{"formula": "initially clean AlN(10-10) after adsorption of 4.3 Cl atoms per nm²", "case": "reaction Cl(g) → Cl(surface), 0.93 nm² surface cell", "xc": "r²SCAN+rVV10", "remark": "not checked against measurements; a rebuilt layer, which a real surface needn't reach", "mean reaction energy (from zero up to this coverage) [eV]": -3.43}